Simulation summary

Compound	Symmetry	System	Theory	Result
Y$_2$ScAlO$_6$	No. 14	(010) slab, 8.3 Å thick film	r2SCAN	ionisation energy 6.26 eV
Heusler TaCo$_2$Ga	-	-	BEEF-vdW	DOS within ~0.4 eV of E$_F$ 0.428 states/eV per atom; spin polarization near the Fermi level 16.65 %; maximum spin magnetic moment on a single atom 1.007 μB
FrAsSe$_3$	No. 4	(100) slab, 14.8 Å thick film	HSE06	ionisation energy 4.35 eV
La$_2$Y$_2$Zn$_3$Ga	No. 160	-	r2SCAN	average volume per atom 24.8 Å³ per atom